Computed values

compound	symmetry	case	theory	remark	calculated energy band gap [eV]
La5Ag4Sn	P4/mmm	+1.12% shear strain between [110] and [001]	LDA	-	0.00
ThSnSe3	P21/m	-	LDA	-	0.79
In5Ga3P4As4	Cm	+0.5% biaxial strain in the (010) plane	B3LYP	-	1.21
C6H8O2	C2/c	at 4 GPa	r2SCAN+rVV10	-	2.43
Nb2Ag	Cmmm	-	PBEsol+SOC	-	0.00
Pt2SiSn	Fdd2	-	HSE06	-	0.00
Sr2PtAl	R3m	+2.4% biaxial strain in the (0001) plane	HSE06	-	0.00
Nb3Ir3Ge2Si	P-62m	-	WC	-	0.00
ZrTeFI	R3m	R3m order with 55% unlike pairs	rVV10	-	0.76
YC	Cmcm	-	HSE06	-	0.00
TaW7	C2/m	+0.8% uniaxial strain along [100]	HSE06	-	0.00
Sr5Cd	P4/mmm	-	HSE06	-	0.00
elpasolite Cs2NaYBr6	Fm-3m	-0.8% biaxial strain in the (001) plane	PBE0@PBE	-	6.42
ReF6	R-3	-	LDA	-	0.00
Ca8Rh	Fm-3m	-	LDA	-	0.00
W2TiMoSe8	P3m1	-	HSE06	doubtful: the smearing may have much effect on the result	0.15
Cr2PdB2	Immm	-	vdW-DF-cx	not the ground state; doubtful	0.00
La2Ni4GaAl3	P-4m2	-	HSE06	-	0.00
Ba2Fe2O5	P4/mmm	spins up-up-down-down	r²SCAN	-	0.00
NiPd5In4	C2/m	on the lattice of NiAu5In4	HSE06	-	0.00
Rb2MgCdF6	Fm-3m	+1% biaxial strain in the (001) plane	HSE06	-	7.18
Co3Pd4Ni	Pmm2	-1% uniaxial strain along [010]	HSE12s	-	0.00
BaSrScTiO6	F-43m	-	r2SCAN+rVV10	-	0.00
CrSeS	P3m1	-	rev-vdW-DF2	-	0.00